DFT results

Within DFT (PBEsol), B2 CoAl in Pm-3m (+2% biaxial strain in the (001) plane, other dimensions held) is found to have an electronic DOS in a window of about ±0.2 eV centered on the Fermi energy of 0.461 states/eV per atom, a ⟨vF⟩ of 2.722 10⁵ m/s, a strain energy per atom of 12.08 meV atom⁻¹ and a mean in-plane stress (negative in compression) of 7.978 GPa. trigonal ordered Mg0.75Zn0.25Se in #156 (at the lattice parameters of Cd3ZnSe4) was studied in hybrid DFT (HSE06), where its calculated band-gap energy equals 2.80 eV. Within DFT (PBEsol), monoclinic HfZr2O6 in #5 (-1.2% strain applied along the [100] axis) is found to have a calculated band-gap energy of 4.64 eV. KScAg4O4 in I-4m2 (at 20 GPa) was studied in DFT (r2SCAN), where its change in cell volume equals -16.79 %.